| Crystal | Space group | Theory | Remark | Energy of mixing ΔE$_{mix}$ (reference states: AgTe$_{3}$ and AgSe$_{3}$, both in space group Im-3m) [meV/atom] |
|---|---|---|---|---|
| AgTe2Se | I4/mmm | MACE-MPA-0 (machine-learned potential) | doubtful: the cell and its end members may not have kept one structure | -13.34 |